Computed values

CaAsP (space group Pm) / DFT-HSE06 / calculated energy gap: 0.1 eV
Y6FeGe2 (space group P-62m) / DFT-r2SCAN / calculated energy gap: 0.0 eV
orthorhombic BaCdF₄ (space group Cmc2₁, No. 36) / DFT-HSE06 / calculated energy gap: 6.0 eV
monoclinic La₂CoRhO₆ (space group P2₁/c, No. 14) / DFT-HSE06 / calculated energy gap: 1.1 eV
tetragonal YRh₂Zn (space group P4/mmm, No. 123) / DFT-r2SCAN / calculated energy gap: 0.0 eV
hexagonal Cu₅Al (space group P-62m, No. 189) / DFT-r2SCAN / calculated energy gap: 0.0 eV
BaGe2Te4 (space group I4/m) / DFT-HSE06 / calculated energy gap: 0.0 eV
orthorhombic CaYCuSeS₂ (space group Cmcm, No. 63) / DFT-HSE06 / calculated energy gap: 2.1 eV
orthorhombic Ag₄AuBi (space group Pmma, No. 51) / DFT-HSE06 / calculated energy gap: 0.0 eV
monoclinic K₂LaNpS₄ (space group P2/m, No. 10) / DFT-HSE06 / calculated energy gap: 1.9 eV
C10H14CuN4O12 (space group P-1) / DFT-HSE06 / calculated energy gap: 4.3 eV
orthorhombic CoAsTe (space group Pmn2₁, No. 31) / DFT-HSE06 / calculated energy gap: 0.0 eV
rhombohedral Na₃Dy₃PaS₈ (space group R-3m, No. 166) / DFT-HSE06 (remark: 4f levels left out) / calculated energy gap: 1.7 eV
K2CuGeBr5 (space group Cmc21) / DFT-HSE06 / calculated energy gap: 2.5 eV
monoclinic Pb₂InNpCl₈ (space group P2/m, No. 10) / DFT-HSE06 / calculated energy gap: 3.0 eV
ZnTiV(PO4)3 (space group Cc) / DFT-HSE06 / calculated energy gap: 2.6 eV